DFT results

[DFT-HSE06] beta-silicon nitride, Ti–B complex (TiSi–BSi), global-minimum configuration found for each charge state (remark: the pair may not be bound; not checked against measurements): transition level ε(−/2−) measured from the VBM = 4.08 eV, pressure coefficient of the (-1/-2) transition level relative to the valence band maximum = 20 meV/GPa, d(E_C − E_T)/dp, -1/-2 level = -6 meV/GPa